Crystal, Space group, Case, Functional, Result
BC8 Si, -, under biaxial strain of +1% in the (111) plane, r2SCAN, "energy relative to the unstrained cell 2.427 meV/atom; mean in-plane stress, positive in tension 2.101 GPa"
tetragonal ScInN2, I41/amd, under biaxial strain of +0.75% in the (001) plane, r2SCAN, "energy relative to the unstrained cell 1.182 meV/atom; mean in-plane stress, positive in tension 2.305 GPa"
Cu2ZnSnS4, I-4, -2.4% biaxial strain in the (001) plane, r2SCAN, "energy relative to the unstrained cell 6.414 meV/atom; mean in-plane stress, positive in tension -2.211 GPa"
trigonal silver dicyanamide (AgC2N3), -, "under uniaxial strain of +3% in the [1-100] direction, other dimensions fixed", r2SCAN, "energy relative to the unstrained cell 0.683 meV/atom; uniaxial stress, positive in tension 0.469 GPa"
orthorhombic CdP2, Pna21, under uniaxial strain of -0.5% in the [010] direction, PBEsol+D3, "energy relative to the unstrained cell 0.105 meV/atom; uniaxial stress, positive in tension -0.312 GPa"
rhombohedral Ga2Al2BP5, R3m, "+1.5% biaxial strain in (10-10), no Poisson relaxation", PET-OMat-S+D3(BJ) (machine-learned potential), "energy relative to the unstrained cell 5.944 meV/atom; mean in-plane stress, positive in tension 3.347 GPa"
tetragonal Rb2KTeH, P4/mmm, under uniaxial strain of +1% in the [100] direction, WC, "energy relative to the unstrained cell 0.280 meV/atom; uniaxial stress, positive in tension 0.320 GPa"
cubic MgZn3Te4, P-43m, under biaxial strain of -1.5% in the (110) plane, r2SCAN, "energy relative to the unstrained cell 3.595 meV/atom; mean in-plane stress, positive in tension -1.294 GPa"